Calculated properties

LDA gives ZnGa2S4 (P-3m1) (at 2 gigapascals) a calculated Eg of 0.84 eV.

r2SCAN gives Tl2MgBr2Cl2 (I4/mmm) a calculated Eg of 3.99 eV.

r²SCAN0 gives Cs2AgIrCl6 (Fm-3m) a calculated Eg of 3.26 eV.

HSE06+D3(BJ) predicts that W3ZrS7Te (P3m1) (at 2 GPa) has a calculated Eg of 0.00 eV.

HSE06 predicts that TlAsP2S6 (P21) has a calculated Eg of 2.48 eV.

HSE06 predicts that TaNi3 (Pmmn) has a calculated Eg of 0.00 eV.

HSE06 predicts that LuZnGe (P6_3/mmc) (remark: doubtful: it relaxed to a cell whose proportions differ from the given one's by over 8%) has a calculated Eg of 0.00 eV.

HSEsol predicts that TaAs (I41md) has a calculated Eg of 0.00 eV.

HSE06 gives CdH2 (Pbcn) a calculated Eg of 1.96 eV.

AM05 predicts that monoclinic AlNbO4 has a calculated Eg of 3.50 eV.

HISS predicts that TiIr4Ge3 (I4/mmm) has a calculated Eg of 0.00 eV.

r²SCAN+D4 predicts that CH6N4O4 (P2_1/c) (at 4 gigapascals) has a calculated Eg of 2.34 eV.

evGW0@r²SCAN gives Zn2SnPbW2O12 (P-3) (on the lattice of Zn2SnGeW2O12) a calculated Eg of 3.23 eV.

QSGW gives NaBaHgBi (F-43m) ((111) plane strained biaxially by +1.5%) a calculated Eg of 1.27 eV.

PBEsol+DMFT predicts that Ti4Te5S3 (Cm) (using the Hf4Te5S3 cell parameters) has a calculated Eg of 0.00 eV.

HSE06 gives Hf3NbN (Pm-3m) a calculated Eg of 0.00 eV.

HSE06 predicts that AgZrNO (P4/mmm) has a calculated Eg of 0.00 eV.

r2SCAN predicts that Al2TaC2 (Imm2) has a calculated Eg of 0.00 eV.

HSE06 predicts that GeBiSbTe4 (Cm) ((100) plane strained biaxially by -1.2%) has a calculated Eg of 0.51 eV. When unstrained GeBiSbTe4 (trigonal, R-3m) is measured, the band gap is 0.2 eV.

r2SCAN predicts that Pd5Ag2Sb (I4/mmm) has a calculated Eg of 0.00 eV.

HISS predicts that GdAg2In (P4/mmm) (P4/mmm order with 33% unlike pairs) has a calculated Eg of 0.00 eV.

ωB97X predicts that Kr (P6_3/mmc) has a calculated Eg of 12.93 eV. In the lab, Kr (solid, Fm-3m) shows a band gap of 11.61 eV.

r2SCAN predicts that ZrTaRu2 (P4/mmm) (+2.4% uniaxial strain along [100]) has a calculated Eg of 0.00 eV.

LDA gives Cs2Ag2ZrSe4 (C222) a calculated Eg of 1.75 eV.

B3PW91 predicts that GaAl4As5 (I-4m2) has a calculated Eg of 2.48 eV.

HSE06 gives Cd4SSe2Te (P4/mmm) (at 1.5 gigapascals) a calculated Eg of 0.00 eV.

HSE12s gives CrZn12 (Im-3) (remark: not the ground state) a calculated Eg of 0.00 eV.

LDA predicts that ZnSnO3 (P4/mbm) has a calculated Eg of 0.57 eV. Experimentally, ZnSnO3 (phase not stated) has a band gap of 3.5 eV (1e+20 carriers per cm³).

PBEsol predicts that VZrCN (R3m) ([0001] axis strained by +1%, remaining dimensions unchanged) has a calculated Eg of 0.00 eV.

HSE12s gives In4CuO7 (C2/m) (at 8 GPa) a calculated Eg of 0.00 eV.

SCAN gives Mg2NiGaO6 (R3) a calculated Eg of 0.00 eV.

HSE06@PBE gives KNaTa2O6 (Amm2) a calculated Eg of 3.98 eV.